{"compound": "oxidation of the Si–H bond in the SiGe cluster model SiH₂(GeH₃)–H by HO₂⁻ in water", "system": "3 additional explicit water molecules, 1 M etchant, stepwise oxidation", "method": "ωB97M-V/C-PCM//B3LYP-D4", "remark": "this method missed its lab check; probably too high, as this functional overestimates saddles with a long O-O bond", "Gibbs free energy barrier at 25 °C (largest rise from the reactants or any preceding minimum) [kJ/mol]": 76.1, "common logarithm of the transition-state theory (TST) rate per bond per second in 1 molar etchant at 25 °C": -0.5}
{"compound": "amorphous InGaZnO₄ (a-InGaZnO₄)", "system": "O atom (bonded to 4 In; 2.89 Å from the defect) at an O vacancy holding one H (charge +1; as H on metal; the missing O was bonded to 1 In, 1 Ga and 1 Zn; nearest metals In at 1.9 Å, Ga at 2.3 Å, Zn at 2.4 Å, In at 2.8 Å and In at 3.4 Å)", "method": "LAK on r²SCAN geometries", "remark": "such values missed their lab check; a learned potential made the glass", "¹⁷O quadrupolar coupling constant C_Q [MHz]": 3.32}
{"compound": "gas-phase reaction WOCl4 → WOCl3 + Cl", "method": "a collision-limit estimate on ωB97M-V//PBE0-D3(BJ) with Lindemann falloff", "remark": "not checked against measurements", "log10 of an upper bound on the rate constant in s⁻¹ at 300 °C, in 100 Pa of N₂": -7.3}
{"compound": "vacancy–substitutional complex V_S–Mo_W in a freestanding 2H-WS₂ sheet", "method": "dielectric-dependent range-separated hybrid r²SCAN", "remark": "such values missed their lab check", "acceptor ionization energy (0/-1) [eV]": 2.09, "(0/-1) thermodynamic transition level below the conduction band edge [eV]": 0.84, "CTL (0/-1) w.r.t. vacuum [eV]": -4.34}
{"compound": "layered hexagonal (held flat) AlN with Lu on 16.7% of the cation sites", "system": "clamped to the wurtzite phase's (0001) plane at -1% biaxial strain, one quasi-random Al40Lu8N48 cell", "method": "DFT-LDA", "remark": "not checked against measurements", "ΔE relative to the wurtzite film [meV per formula unit]": 422.9}
{"compound": "amorphous In-Ga-O with In:Ga = 2:1", "system": "O atom (bonded to 2 In and 1 Ga; 2.96 Å from the defect) at interstitial H (charge +1; as a hydroxyl; nearest metals Ga at 2.3 Å, Ga at 2.5 Å, In at 2.7 Å, In at 3.1 Å and In at 3.3 Å)", "method": "r²SCAN", "remark": "such values missed their lab check; a learned potential made the glass; includes a lasting rearrangement of the glass", "¹⁷O quadrupolar coupling constant C_Q [MHz]": 5.03, "electric-field-gradient (EFG) asymmetry η": 0.30}
{"compound": "reaction Al(CH2CHCH2)(N(CH3)2)2* → Al(N(CH3)2)2* + CH2CHCH2* on Al/Co-terminated CoAl(110)", "method": "r²SCAN+rVV10//rev-vdW-DF2", "remark": "the same calculation in rev-vdW-DF2 missed its lab check; the slab's lower magnetic state isn't used", "energy of the activated complex relative to the reactant in the gas phase [eV]": -3.42}
{"compound": "the reaction SiI2* → SiI* + I* on Si-terminated tetragonal MoSi2(112)", "method": "optB88-vdW//rev-vdW-DF2", "remark": "the same calculation in rev-vdW-DF2 missed its lab check; a pose with a barely broken bond is lower", "E_TS − E_IS, with the adsorbed reactant as initial state [eV]": 0.05}
{"compound": "CH₃CN(a) → CH₂CN(a) + H(a) on the Cu(111) facet", "method": "RPBE//rev-vdW-DF2", "remark": "not checked against measurements", "reaction energy at infinite separation of the adsorbed species [eV]": 0.88}
{"compound": "otherwise H-passivated Si(001) 2×1 strained −1.5% in plane", "system": "reaction Cl* + H* → HCl(g) (recombinative desorption; both atoms leave one Si atom) with both atoms from the first of two neighbouring top atoms that aren't dimerised (SiH-Cl and SiH-H), 2.29 nm² slab cell", "method": "HSE06-D3(BJ)//r²SCAN+rVV10", "remark": "r2SCAN+rVV10 missed its lab check on barriers", "forward reaction barrier, E_a,fwd [eV]": 2.65, "reverse activation barrier measured from the adsorbed final state [eV]": 0.57}
{"compound": "polar o-phase (Pca21) HfO₂ (001) film with 4 layers of metal ions and vacuum on both sides", "system": "c-axis polarization, per 26 Å² cell: 1 extra OH⁻ on the positive side, 1 extra H⁺ on the negative side", "method": "r²SCAN+rVV10", "remark": "not checked against measurements", "relative change in interlayer spacing from the bulk value for cation layers 1 and 2 (layer 1 at the positive face of the polarisation) [%]": -4.2, "relative change in interlayer spacing from the bulk value for cation layers 2 and 3 (layer 1 at the positive face of the polarisation) [%]": 0.0, "relative change in interlayer spacing from the bulk value for cation layers 3 and 4 (layer 1 at the positive face of the polarisation) [%]": -1.7}
{"compound": "SiO₂(101) surface (α-cristobalite) bearing 4.9 OH/nm² as single silanols", "system": "reaction O-SiMe2(NMe2)* + H → O-SiMe(NMe2)(CH2)* + H2 (hydrogen abstraction by a radical; following O-H* + SiMe2(NMe2)2 → O-SiMe2(NMe2)* + HNMe2; the grafted Si is bonded to one O of the surface), 1.63 nm² slab cell", "method": "ωB97M-V//r²SCAN+rVV10", "remark": "not checked against measurements", "activation barrier from the adsorbed state [eV]": 0.49, "E_TS − E(separated reactants) [eV]": 0.50, "reverse activation barrier measured from the adsorbed final state [eV]": 0.57, "overall reaction barrier, maximum energy rise from any state to a subsequent state, including product desorption [eV]": 0.50}
{"compound": "hydroxylated monoclinic ZrO2(-111), with 4.5 bridging OH per nm²", "system": "reaction O-H* + Ru(tmm)(CO)3 → O-Ru(CO)3(tmm·H)* (Ru(tmm)(CO)3 = tricarbonyl(trimethylenemethane)ruthenium) at a full inhibitor layer of acetylacetone (enol) (bound by Hacac + OH* → C5H7O2* + H2O; 3.0 per nm²), 1.33 nm² cell, gas at 10 Pa", "method": "transition-state theory on optB88-vdW//r²SCAN+rVV10", "remark": "not checked against measurements; from a constrained structure, not a true saddle; with estimated vibrations", "E_a(from adsorbed state, 250 °C) in the Arrhenius rate law [eV]": 3.42, "lg(k/s⁻¹) for the reaction starting from the adsorbed state, 250 °C": -19.7, "log10 of the probability of reaction per gas-surface collision at 250 °C": -32.4}
{"compound": "adsorbed SiBr₂ on the Si-terminated (111) surface of C54-phase TiSi₂ at a preadsorbed Si coverage of 17.6 atoms nm⁻²", "system": "simulation cell of 1.36 nm² in the surface plane", "method": "rev-vdW-DF2", "remark": "the surface itself rearranges; the layer rearranges into a lower form than its reference; the layer has a lower arrangement that the search missed; the search may have missed a lower arrangement of the layer", "Bader charge on the adsorbate (net) [e]": -0.20, "ΔWF on adsorption [eV]": 0.33, "highest harmonic vibrational frequency of the adsorbate [cm^-1]": 409}
{"compound": "the gas-phase ion-pair formation e⁻ + TiF(NMe2) → Ti(NMe2)⁺ + F⁻ + e⁻", "method": "CCSD(T)//ωB97X-D3(BJ)", "remark": "not checked against measurements", "reaction threshold energy from thermochemistry at 0 K [eV]": 9.24}
{"compound": "gas-phase ion-pair formation e⁻ + ZnH(SiMe3) → ZnH⁻ + SiMe3⁺ + e⁻", "method": "ωB97M-V//ωB97X-D3(BJ)", "remark": "not checked against measurements", "reaction threshold energy from thermochemistry at 0 K [eV]": 8.16}
{"compound": "clean Ru(0001)", "system": "reaction AlMe3 → AlMe2* + Me* (AlMe3 = trimethylaluminium) at a full inhibitor layer of butanethiol (bound by BuSH → C4H9S* + ½ H2; 5.7 per nm²), less one molecule per cell,, lateral cell area: 1.57 nm²", "method": "r²SCAN+rVV10", "remark": "not checked against measurements", "adsorbed-product state energy with respect to the isolated reactants [eV]": -1.14}
{"compound": "Cu₈BaP₄", "space_group": "I4/m, tetragonal", "system": "structure optimized with r2SCAN", "method": "r²SCAN + SOC", "specific Sharvin conductance, (001) plane [×10¹⁵ S/m²]": 0.481, "specific Sharvin conductance, (100) plane [×10¹⁵ S/m²]": 0.258, "specific Sharvin conductance, (110) plane [×10¹⁵ S/m²]": 0.263, "specific Sharvin conductance, (101) plane [×10¹⁵ S/m²]": 0.465, "specific Sharvin conductance, (111) plane [×10¹⁵ S/m²]": 0.452}
{"compound": "β-Si₃N₄(0001) slab carrying 6.0 OH and 6.0 NH surface groups per nm²", "system": "tricarbonyl(trimethylenemethane)ruthenium adsorbed on a full inhibitor layer of bis(dimethylamino)dimethylsilane (bound by SiMe2(NMe2)2 + H* → SiC4H12N* + C2H7N; 2.0 per nm²), less one molecule per cell,, lateral cell area: 1.50 nm²", "method": "transition-state theory on rev-vdW-DF2//r²SCAN+rVV10", "remark": "not checked against measurements; the slab has a lower form; with estimated vibrations", "Arrhenius E_des for intact molecular desorption at 250 °C [eV]": 0.53, "decadic logarithm of the molecular desorption rate constant in s⁻¹ at 150 °C": 11.2, "decadic logarithm of the molecular desorption rate constant in s⁻¹ at 250 °C": 12.4}
{"compound": "zircon-type hafnium orthosilicate", "system": "O-site N, ground-state configuration in each charge state", "method": "DD-r²SCAN", "remark": "the supercell may bias an open shell's anisotropy; not checked against measurements", "lowest principal value of the force dipole tensor at defect charge q = 0 (positive when it dilates the crystal) [eV]": 1.4, "intermediate eigenvalue of the elastic dipole tensor in charge state 0 (positive for lattice expansion) [eV]": 3.8, "P_1 in the 0 charge state (elastic dipole principal values ordered P_1 ≥ P_2 ≥ P_3, positive for dilatation of the crystal) [eV]": 7.3}
{"compound": "gas-phase reaction Cu(hfac)2(OMe2) → Cu(hfac)2 + Me2O", "system": "hfac: hexafluoroacetylacetonato", "method": "a collision-limit estimate on r²SCAN-D4//PBE0-D3(BJ)", "remark": "not checked against measurements", "log10 of an upper bound on the high-pressure rate constant in s⁻¹ at 200 °C": 12.0, "log10 of an upper bound on the high-pressure rate constant in s⁻¹ at 300 °C": 13.0}
{"compound": "Pd", "space_group": "Fm-3m", "system": "in shear on (111) along [11-2], other stresses relaxed", "method": "r²SCAN", "remark": "not checked against measurements; a lower, probably false magnetic state was set aside", "shear strain (engineering) at peak stress [%]": 19.2}
{"compound": "gas-phase dissociative ionization e⁻ + TiCpBr → TiBr⁺ + Cp + 2 e⁻", "method": "PBE0-D3(BJ)//ωB97X-D3(BJ)", "remark": "not checked against measurements", "reaction threshold energy from thermochemistry at 0 K [eV]": 11.58}
{"compound": "AlN (aluminium nitride)", "system": "Al-site vacancy, charge 0, spin 3/2, about C3v symmetry, nucleus: Al with 4 N at 1.89 to 1.91 Å, 5.94 Å from the atom with the most spin", "method": "HSE", "²⁷Al quadrupolar coupling constant [MHz]": 2.73, "EFG asymmetry (V_xx − V_yy)/V_zz": 0.00, "integrated spin magnetization in the atom's Voronoi volume [electrons]": -0.001, "spin-up minus spin-down p occupation in the atom's PAW sphere [electrons]": -0.001}